Calculations on HfTi2Si3C6 (space group P31m) with DFT (PBE) yield an aggregate compressional wave velocity V$_{P}$ of 7.501 km/s, an aggregate shear-wave velocity V$_{S}$ of 3.950 km/s and a Debye temperature Θ$_{D}$ from the average sound velocity of 570.5 K.

With PET-MAD-S 1.6 (machine-learned potential), we obtain for AlGa$_{5}$P$_{2}$NAs$_{3}$ (space group Pm, monoclinic) an aggregate compressional wave velocity V$_{P}$ of 5.448 km/s, an aggregate shear-wave velocity V$_{S}$ of 3.123 km/s and a Debye temperature Θ$_{D}$ from the average sound velocity of 381.7 K.

With PET-OMAD-S (machine-learned potential), we obtain for rock salt ScN an aggregate compressional wave velocity V$_{P}$ of 9.687 km/s, an aggregate shear-wave velocity V$_{S}$ of 6.107 km/s and a Debye temperature Θ$_{D}$ from the average sound velocity of 896.1 K. When ScN (Fm-3m) is measured, the Debye temperature is 721 K.

Calculations on zinc-blende CdSe (space group F-43m) with PBE+D3 yield an aggregate compressional wave velocity V$_{P}$ of 3.535 km/s, an aggregate shear-wave velocity V$_{S}$ of 1.588 km/s and a Debye temperature Θ$_{D}$ from the average sound velocity of 173.9 K. Experimentally, CdSe (P63mc) has a longitudinal speed of sound of 3.63 km/s, a transverse speed of sound of 1.54 km/s (300 K) and a Debye temperature of 181 K.

Calculations on zinc-blende GaAs (space group F-43m) with GFN1-xTB (tight binding) yield an aggregate compressional wave velocity V$_{P}$ of 4.341 km/s, an aggregate shear-wave velocity V$_{S}$ of 2.371 km/s and a Debye temperature Θ$_{D}$ from the average sound velocity of 272.5 K. As measured, it has a longitudinal speed of sound of 5.2 km/s (cubic), a transverse speed of sound of 3.35 km/s (300 K) and a Debye temperature of 350 K.

With DFT (PBE), we obtain for ordered Ga$_{0.8}$Al$_{0.2}$As (space group R3m, rhombohedral) an aggregate compressional wave velocity V$_{P}$ of 4.937 km/s, an aggregate shear-wave velocity V$_{S}$ of 2.915 km/s and a Debye temperature Θ$_{D}$ from the average sound velocity of 334.7 K.

Calculations on elpasolite AlLiK$_{2}$F$_{6}$ (space group Fm-3m, cubic) with DFT (PBE) yield an aggregate compressional wave velocity V$_{P}$ of 5.152 km/s, an aggregate shear-wave velocity V$_{S}$ of 2.764 km/s and a Debye temperature Θ$_{D}$ from the average sound velocity of 394.0 K.

Calculations on In2GaAlSbAs3 (space group Cm) with PET-OMAD-S (machine-learned potential) yield an aggregate compressional wave velocity V$_{P}$ of 4.189 km/s, an aggregate shear-wave velocity V$_{S}$ of 2.300 km/s and a Debye temperature Θ$_{D}$ from the average sound velocity of 254.7 K.

Calculations on InGaAl4P6 (space group C222) with PET-OMAD-S (machine-learned potential) yield an aggregate compressional wave velocity V$_{P}$ of 6.490 km/s, an aggregate shear-wave velocity V$_{S}$ of 3.558 km/s and a Debye temperature Θ$_{D}$ from the average sound velocity of 427.2 K.

Calculations on AlB3As4 (space group P-43m) with DFT (PBE) yield an aggregate compressional wave velocity V$_{P}$ of 6.844 km/s, an aggregate shear-wave velocity V$_{S}$ of 4.223 km/s and a Debye temperature Θ$_{D}$ from the average sound velocity of 546.8 K.

With DFT (PBE), we obtain for ordered Li$_{2}$Se$_{0.25}$S$_{0.75}$ (space group Pm-3m, cubic) an aggregate compressional wave velocity V$_{P}$ of 6.363 km/s, an aggregate shear-wave velocity V$_{S}$ of 3.961 km/s and a Debye temperature Θ$_{D}$ from the average sound velocity of 514.9 K.

With vdW-DF-cx, we obtain for rock salt CaS an aggregate compressional wave velocity V$_{P}$ of 6.700 km/s, an aggregate shear-wave velocity V$_{S}$ of 4.031 km/s and a Debye temperature Θ$_{D}$ from the average sound velocity of 468.4 K.

Calculations on PbSbAsO6 (space group P312) with DFT (PBEsol) yield an aggregate compressional wave velocity V$_{P}$ of 5.205 km/s, an aggregate shear-wave velocity V$_{S}$ of 2.729 km/s and a Debye temperature Θ$_{D}$ from the average sound velocity of 377.3 K.

Calculations on CoAg (space group P4/nmm) with DFT (PBEsol) yield an aggregate compressional wave velocity V$_{P}$ of 4.694 km/s, an aggregate shear-wave velocity V$_{S}$ of 2.329 km/s and a Debye temperature Θ$_{D}$ from the average sound velocity of 325.6 K.

Calculations on cubic antiperovskite Ca$_{3}$NBi with DFT (PBE) yield an aggregate compressional wave velocity V$_{P}$ of 4.946 km/s, an aggregate shear-wave velocity V$_{S}$ of 3.135 km/s and a Debye temperature Θ$_{D}$ from the average sound velocity of 356.7 K.

With DFT (PBE), we obtain for NiPd (space group P-6m2, hexagonal) an aggregate compressional wave velocity V$_{P}$ of 4.832 km/s, an aggregate shear-wave velocity V$_{S}$ of 2.223 km/s and a Debye temperature Θ$_{D}$ from the average sound velocity of 313.7 K.